First-principles data

* reaction Ru(Me-amd)2(CO)2(g) + 2 SiH3Cl(g) → RuSi(s) + 2 CH3NCCH2(g) + SiCl2(g) + 2 HCN(g) + 2 CO(g) + 6 H2(g), Me-amd: N,N'-dimethylacetamidinate: rev-vdW-DF2 (remark: this method missed its lab check, putting depositions too far uphill) reaction energy from total electronic energies 8.91 eV, thermodynamic driving force as ΔG of reaction at 200 °C, each gas at 1 bar 1.05 eV, thermodynamic driving force as ΔG of reaction at 300 °C, each gas at 1 bar -0.33 eV, thermodynamic driving force as ΔG of reaction at 400 °C, each gas at 1 bar -1.72 eV